Computed values

| Compound | Symmetry | Functional | Result |
|---|---|---|---|
| As6 Ge4 Sn1 Te1 Zn4 | #216 | DFT (r2SCAN) | net spin moment 0.0 μ_B/atom |
| Ca4SiO2 | P2/m | DFT (r2SCAN) | crystallographic density D_x 2.78 g/cm³; E_hull (compound itself excluded from the hull) 51 meV atom⁻¹; atomisation energy per atom 4.71 eV per atom; DOS(E_F) 0.00 per eV per atom |